When a (0 1 0)-oriented surface of Cs2AgVS4 in Fddd (13.9 Å film) is calculated with LDA, the ionization potential is 4.45 eV.